Within LC-ωPBE, a dangling bond of Ge3≡Ge• type near the Ge(001)/HfO2 interface (0.7 Å into the Ge from interface 2, the lower (001) face of Ge against HfO2, total charge 0, reaction: Ge• + H2 → Ge-H + H) (remark: one path at one site in one model; the released atom ends up bonded, not free; an end point may not be fully relaxed; may include a change elsewhere in the stack; the path dips below its start; not checked against measurements) is found to have an IS energy referenced to the separated reactants, neutral dangling bond and gas-phase H2 of 0.38 eV.

Within r2SCAN+rVV10, a C dangling bond (backed by three Si) near the interface of SiO2 on the polar faces of 4H-SiC (model 4) (0.8 Å into the 4H-SiC from interface 2, the C face, (000-1), of 4H-SiC against SiO2, total charge 0, reaction: C• + H2 → C-H + H) (remark: one path at one site in one model; the same calculation in HSE06 missed its lab check) is found to have an IS energy referenced to the separated reactants, neutral dangling bond and gas-phase H2 of 0.07 eV, a relative energy of the transition state (zero: separated neutral dangling bond and H2 gas molecule) of 0.48 eV, a final-state energy relative to the isolated neutral dangling bond and gas-phase H2 of 0.17 eV and an asymptotic reaction energy (separated reactants to separated products) of 0.25 eV.

Within LC-ωPBE, a Si dangling bond (backed by three Si, a centre of the Pb family) near the interface of SiO2 on fully strained Si0.75Ge0.25(110) (a_∥ = a_Si) (0.9 Å into the Si0.75Ge0.25 from interface 1, total charge 0, reaction: Si• + H2 → Si-H + H) (remark: one path at one site in one model; the released atom ends up bonded, not free; the reactants have a lower arrangement; the same calculation in HSE06 missed its lab check) is found to have an IS energy referenced to the separated reactants, neutral dangling bond and gas-phase H2 of 0.32 eV.

an O₂Si≡Si• centre near the SiO2/Si(111) interface (1.4 Å into the amorphous SiO2 from interface 1, total charge 0, reaction: Si• + H2 → Si-H + H) was studied in RPBE (remark: one path at one site in one model; the released atom ends up bonded, not free; an end point may not be fully relaxed; the same calculation in HSE06 missed its lab check), where its IS energy referenced to the separated reactants, neutral dangling bond and gas-phase H2 equals 0.27 eV and its asymptotic reaction energy (separated reactants to separated products) equals 0.95 eV.

A Si dangling bond (backed by three Si, a centre of the Pb family) near the interface of interface between Si4O5N2 and Si(001) (0.9 Å into the Si from interface 1, total charge 0, reaction: Si• + H2 → Si-H + H) was studied in r2SCAN+rVV10 (remark: one path at one site in one model; the released atom ends up bonded, not free; the reactants have a lower arrangement; the same calculation in HSE06 missed its lab check), where its IS energy referenced to the separated reactants, neutral dangling bond and gas-phase H2 equals 0.61 eV.

a dangling bond of N3≡Ga• type near the GaN(1-100)/SiO2 interface (0.7 Å into the GaN from interface 2, total charge 0, reaction: Ga• + H2 → Ga-H + H) was studied in RPBE (remark: one path at one site in one model; not checked against measurements), where its IS energy referenced to the separated reactants, neutral dangling bond and gas-phase H2 equals 0.38 eV and its asymptotic reaction energy (separated reactants to separated products) equals 1.62 eV.

Within RPBE, a dangling bond of O3≡Ge• type near the Ge(001)/GeO2 interface (3.7 Å into the amorphous GeO2 from interface 2, total charge 0, reaction: Ge• + H2 → Ge-H + H) (remark: one path at one site in one model; not checked against measurements) is found to have an IS energy referenced to the separated reactants, neutral dangling bond and gas-phase H2 of 0.08 eV, a relative energy of the transition state (zero: separated neutral dangling bond and H2 gas molecule) of 1.64 eV, a final-state energy relative to the isolated neutral dangling bond and gas-phase H2 of 1.46 eV and an asymptotic reaction energy (separated reactants to separated products) of 1.36 eV.

an As dangling bond (backed by one Al, one Ga and one In) near the interface of Al2O3 on As-terminated In0.5Ga0.5As(001) (1.1 Å into the In0.5Ga0.5As from interface 1, the upper As-terminated (001) face of In0.5Ga0.5As against Al2O3, total charge 0, reaction: As• + H2 → As-H + H) was studied in RPBE (remark: one path at one site in one model; the released atom ends up bonded, not free; not checked against measurements), where its IS energy referenced to the separated reactants, neutral dangling bond and gas-phase H2 equals 0.68 eV, its relative energy of the transition state (zero: separated neutral dangling bond and H2 gas molecule) equals 1.38 eV, its final-state energy relative to the isolated neutral dangling bond and gas-phase H2 equals 0.51 eV and its asymptotic reaction energy (separated reactants to separated products) equals 2.02 eV.

A Si dangling bond (backed by three Si, a centre of the Pb family) near the interface of HfO2 on SiO2 on Si(110) (0.9 Å into the Si from interface 1, the upper (110) face of Si against SiO2, total charge 0, reaction: Si• + H2 → Si-H + H) was studied in RPBE (remark: one path at one site in one model; the released atom ends up bonded, not free; the same calculation in HSE06 missed its lab check), where its IS energy referenced to the separated reactants, neutral dangling bond and gas-phase H2 equals 0.80 eV, its relative energy of the transition state (zero: separated neutral dangling bond and H2 gas molecule) equals 2.25 eV, its final-state energy relative to the isolated neutral dangling bond and gas-phase H2 equals 1.15 eV and its asymptotic reaction energy (separated reactants to separated products) equals 1.83 eV.

Within LC-ωPBE, three-coordinated Si defect (2 × N, 1 × O neighbors) near the interface of Si(001) with Si2N2O (3.4 Å into the amorphous Si2N2O from interface 2, total charge 0, reaction: Si• + H2 → Si-H + H) (remark: one path at one site in one model; the released atom ends up bonded, not free; an end point may not be fully relaxed; not checked against measurements) is found to have an IS energy referenced to the separated reactants, neutral dangling bond and gas-phase H2 of 0.35 eV, a relative energy of the transition state (zero: separated neutral dangling bond and H2 gas molecule) of 1.21 eV and an asymptotic reaction energy (separated reactants to separated products) of 0.77 eV.

Within RPBE, Si dangling-bond defect of the Si_2O≡Si type near the interface of HfO2 on Si(001) (0.6 Å into the Si from interface 2, the lower (001) face of Si against HfO2, total charge 0, reaction: Si• + H2 → Si-H + H) (remark: one path at one site in one model; the released atom ends up bonded, not free; the same calculation in HSE06 missed its lab check) is found to have an IS energy referenced to the separated reactants, neutral dangling bond and gas-phase H2 of 0.54 eV, a relative energy of the transition state (zero: separated neutral dangling bond and H2 gas molecule) of 1.29 eV, a final-state energy relative to the isolated neutral dangling bond and gas-phase H2 of 0.49 eV and an asymptotic reaction energy (separated reactants to separated products) of 1.19 eV.

Within RPBE, an N dangling bond (backed by two Si) near the interface of Si3N4 on Si(001) (0.4 Å into the Si from interface 1, total charge 0, reaction: N• + H2 → N-H + H) (remark: one path at one site in one model; the released atom ends up bonded, not free; the reactants have a lower arrangement; not checked against measurements) is found to have an IS energy referenced to the separated reactants, neutral dangling bond and gas-phase H2 of 1.09 eV.

Within r2SCAN, a 2Ga+1Al-backed N dangling-bond trap near Si3N4 on polar-face Al0.25Ga0.75N (0.9 Å into the Al0.25Ga0.75N from interface 2, the N face, (000-1), of Al0.25Ga0.75N against Si3N4, total charge 0, reaction: N• + H2 → N-H + H) (remark: one path at one site in one model; the released atom ends up bonded, not free; not checked against measurements) is found to have an IS energy referenced to the separated reactants, neutral dangling bond and gas-phase H2 of 0.11 eV, a relative energy of the transition state (zero: separated neutral dangling bond and H2 gas molecule) of 0.36 eV, a final-state energy relative to the isolated neutral dangling bond and gas-phase H2 of -0.47 eV and an asymptotic reaction energy (separated reactants to separated products) of -0.14 eV.

a Si DB (back bonds: 2 Ge, 1 O) near the HfO2/SiO2/Si0.75Ge0.25(001) interface (Si0.75Ge0.25 pseudomorphic to Si) (0.4 Å into the Si0.75Ge0.25 from interface 4, the lower (001) face of Si0.75Ge0.25 against SiO2, total charge 0, reaction: Si• + H2 → Si-H + H) was studied in r2SCAN+rVV10 (remark: one path at one site in one model; the released atom ends up bonded, not free; the same calculation in HSE06 missed its lab check), where its IS energy referenced to the separated reactants, neutral dangling bond and gas-phase H2 equals -0.28 eV, its relative energy of the transition state (zero: separated neutral dangling bond and H2 gas molecule) equals 0.71 eV and its asymptotic reaction energy (separated reactants to separated products) equals 0.99 eV.

Ge dangling-bond defect of the Ge_2O≡Ge type near the interface of Al2O3 on Ge(001) (0.9 Å into the Ge from interface 1, the upper (001) face of Ge against Al2O3, total charge 0, reaction: Ge• + H2 → Ge-H + H) was studied in r2SCAN (remark: one path at one site in one model; the released atom ends up bonded, not free; not checked against measurements), where its IS energy referenced to the separated reactants, neutral dangling bond and gas-phase H2 equals 0.03 eV, its relative energy of the transition state (zero: separated neutral dangling bond and H2 gas molecule) equals 0.67 eV and its asymptotic reaction energy (separated reactants to separated products) equals 1.55 eV.

Within LC-ωPBE, a Ge dangling bond (backed by three Ge) near the interface of SiO2 on Ge(001) (0.7 Å into the Ge from interface 1, total charge 0, reaction: Ge• + H2 → Ge-H + H) (remark: one path at one site in one model; not checked against measurements) is found to have an IS energy referenced to the separated reactants, neutral dangling bond and gas-phase H2 of 0.04 eV, a relative energy of the transition state (zero: separated neutral dangling bond and H2 gas molecule) of 1.38 eV, a final-state energy relative to the isolated neutral dangling bond and gas-phase H2 of 1.24 eV and an asymptotic reaction energy (separated reactants to separated products) of 1.19 eV.